First-principles data

formula  system  theory  remark  result
β-Si3N4(0001) with 6.0 NH2 and 6.0 NH per nm²  etch step (*N)2(*NH)Si(OH) + HF(g) + H2O(g) → (*N)2SiF(OH)···*NH2 + H2O(g) (HF adding across the Si-N back bond (to *NH), with H2O as the proton's relay), 1.50 nm² cell  rev-vdW-DF2//r2SCAN+rVV10  not checked against measurements; a better way to the gas may need less  desorption energy of the gas-phase product 0.67 eV
H-terminated GaN(0001) apart from the reaction site  reaction NH3(g) + CH3* → NH2* + CH4(g) (exchange with a surface group; the molecule's H atom bonds to the surface group's C atom, and the rest of the molecule stays on the surface) at a surface Ga atom, 0.75 ML H coverage, H on an adjacent Ga, 1.05 nm² surface cell  RPBE//r2SCAN+rVV10  not checked against measurements; includes a rearrangement after desorption  product desorption energy -0.58 eV
hydroxylated α-cristobalite SiO2(101) (4.9 OH/nm², single silanols)  etch step (*O)3SiCl + HF(g) + H2O(g) → (*O)2SiClF + *OH + H2O(g) (HF breaking the Si-O back bond, with H2O as the proton's relay), simulation box with 1.63 nm² in-plane area  HSE06-D3(BJ)//r2SCAN+rVV10 with a CCSD(T) cluster correction  not checked against measurements; a better way to the gas may need less  desorption energy of the gas-phase product 0.42 eV
m-HfO2(-111) surface with mixed hydroxylation, 2.3 bridging and 2.3 terminal OH per nm²  reaction O-H* + AlEt3 → O-AlEt2* + C2H6 (first ligand exchange), slab model with a 1.31 nm² lateral cell  rev-vdW-DF2//r2SCAN+rVV10  not checked against measurements; includes a rearrangement after desorption; other bonds change too  product desorption energy -0.49 eV
H-covered Si(001)-2×1  reaction H* + H* → H2(g) (recombinative desorption; both atoms leave one Si atom) with both atoms from the first of two neighbouring top atoms that aren't dimerised (SiH-H and SiH-H), slab model with a 2.36 nm² lateral cell  rev-vdW-DF2//r2SCAN+rVV10  not checked against measurements; includes a rearrangement after desorption  product desorption energy -0.21 eV
hydroxylated α-Al2O3 substrate, (0001) face, bridging OH site density 15.3 nm⁻²  reaction O-H* + Hf(NEtMe)4 → O-Hf(NEtMe)3* + HNEtMe (first ligand exchange), slab model with a 1.37 nm² lateral cell  ωB97M-V//r2SCAN+rVV10  not checked against measurements; includes a rearrangement after desorption; other bonds change too  product desorption energy -1.11 eV